| Compound | Symmetry | Functional | N_Pt,d(E_F) [per eV per Pt atom] |
|---|---|---|---|
| TbPtGe2 | Immm | r2SCAN | 0.149 |